With DFT-r2SCAN, we obtain for Sc5Al in Cmmm, orthorhombic a shear modulus of 41 GPa and a Young's modulus of 101 GPa.
With r²SCAN+rVV10, we obtain for In5As3S3 in Cm, monoclinic a shear modulus of 20 GPa and a Young's modulus of 51 GPa.
With DFT-r2SCAN, we obtain for Sr3AlSb3 in Cmce a shear modulus of 21 GPa and a Young's modulus of 52 GPa.
With r²SCAN+rVV10, we obtain for Ti5ZnSb2 in I4/mcm, tetragonal a shear modulus of 74 GPa and a Young's modulus of 186 GPa.
With DFT-r2SCAN, we obtain for Ca2RuO4 in P21/c, monoclinic a shear modulus of 44 GPa and a Young's modulus of 119 GPa.
With DFT-r2SCAN, we obtain for Pt9In2Bi in P4/mmm, tetragonal a shear modulus of 59 GPa and a Young's modulus of 162 GPa.
Calculations on K2Pb(OH)6 in R-3 with r²SCAN+rVV10 yield a shear modulus of 18 GPa and a Young's modulus of 47 GPa.
Calculations on DyNiGe in Pnma, orthorhombic with DFT-r2SCAN yield a shear modulus of 63 GPa and a Young's modulus of 160 GPa.
With DFT-r2SCAN, we obtain for K2NaAlP2 in Ibam, orthorhombic a shear modulus of 18 GPa and a Young's modulus of 45 GPa.
With r²SCAN+rVV10, we obtain for Tl3TaSe4 in I-43m, cubic a shear modulus of 8 GPa and a Young's modulus of 21 GPa.
Calculations on ordered CuIn0.5Al0.5S2 in I-4, tetragonal with DFT-r2SCAN yield a shear modulus of 32 GPa and a Young's modulus of 84 GPa.
With DFT-r2SCAN, we obtain for NaGaZrO4 in Pmc21, orthorhombic a shear modulus of 68 GPa and a Young's modulus of 172 GPa.